DFT results

DFT (r2SCAN) predicts that TiAu2 (I4/mmm) has a magnetic moment per atom of 0.0 μ_B/atom.
DFT (r2SCAN) gives CuV4O11 (No. 8) a magnetic moment per atom of 0.1 μ_B/atom.
r²SCAN+rVV10 gives C2H5CuO4P (No. 14) a magnetic moment per atom of 0.0 μ_B/atom.
r²SCAN+U gives Fe5O8 (C2/m) a magnetic moment per atom of 0.3 μ_B/atom.
DFT (r2SCAN) gives CoRh2Se4 (No. 12) a magnetic moment per atom of 0.0 μ_B/atom.
r²SCAN+rVV10 predicts that Nb7Se12 (No. 12) has a magnetic moment per atom of 0.0 μ_B/atom.
r²SCAN+rVV10 gives Pu(HF2)F3 (No. 15) a magnetic moment per atom of 0.0 μ_B/atom.
DFT (r2SCAN) predicts that Ca2Fe7O11 (No. 12) has a magnetic moment per atom of 0.0 μ_B/atom.
DFT (r2SCAN) gives MnPd12Ag3 (No. 123) a magnetic moment per atom of 0.4 μ_B/atom.
r²SCAN+U predicts that MnTi4(PO4)6 (R-3) has a magnetic moment per atom of 0.1 μ_B/atom.
DFT (r2SCAN) predicts that Sr2FePtO6 (No. 14) has a magnetic moment per atom of 0.0 μ_B/atom.
r²SCAN+rVV10 gives MnFeTe2 (No. 115) a magnetic moment per atom of 0.0 μ_B/atom.